Simulation summary

alpha-Al2O3 (space group R-3c), F on O's site, charge -1 by r2SCAN meta-GGA => Bader effective charge of an individual Al atom at a distance of 4.6 Å from the defect center 2.50 e